Calculated properties

Formula, Space group, Case, Method, Remark, Result
Ba2FeWO6, "Fm-3m, No. 225", "double counting: following, kelvin: 1200", PBEsol+DMFT at 1200 K, -, "magnetic ions' share of the states at the poorer edge of the gap by DMFT, taken as 0 if there is no gap or a wide band sets it 8 %"
gillespite-type SrCrSi4O10, -, -, r²SCAN+U, the magnetic order is undecided, largest atomic moment 3.01 μB; magnetisation 0.00 T; lead of parallel spins over the best other order 0.0 meV per magnetic atom
NaBaAs, "P63mc, No. 186", -, r²SCAN+rVV10, -, mass that the first step takes up as O2 2.3 %
CsSnCl3, "R3m, No. 160", -, r2SCAN, -, net magnetic moment 0.00 μB/atom
Sr2Bi2Sn3I10, "R3m, No. 160", -, HSE06, -, calculated band gap 0.42 eV
Na2PtBi, "F-43m, No. 216", -, HSE06, -, net magnetic moment 0.00 μB/atom
FeWCl5, "C2/m, No. 12", -, r²SCAN+U, -, net magnetic moment 0.00 μB/atom
Na5InS4, "P21/m, No. 11", -, r²SCAN+rVV10, -, density 2.62 g/cm³; energy above competing phases -15 meV/atom; cohesive energy 3.29 eV/atom
HgReCl6, "R-3, No. 148", -, r²SCAN+rVV10, -, density 5.33 g/cm³; cohesive energy 2.94 eV/atom
CoMnSe3, R3c, -, r2SCAN, -, formation energy -0.48 eV/atom
SrO, "Pm, No. 6", -, r2SCAN, -, net magnetic moment 0.00 μB/atom
In2GaAl2P5, "I-4m2, No. 119", -, r²SCAN+rVV10, -, net magnetic moment 0.00 μB/atom
Rb2WNF5, "I4mm, No. 107", -, an optimally tuned hybrid with spin-orbit coupling, -, calculated band gap 6.98 eV
BaLaGaO4, Pnma, -, HSEsol, -, formation energy -2.88 eV/atom
Cr2VO6, "Pna21, No. 33", transition: Curie, r²SCAN+U linear response, -, mean-field Curie temperature by linear response 645 K; Curie-Weiss temperature by linear response 570 K; magnon bandwidth by linear response 730 meV; spin-wave stiffness by linear response 226 meV Å²
Mn(SeO3)2, P21/c, -, r²SCAN+rVV10, -, spin polarisation of a current along its best direction 0.0 %; largest altermagnetic splitting 0.00 eV; mean altermagnetic splitting 0.000 eV; lead of the best altermagnetic order over the best other -5.1 meV per magnetic atom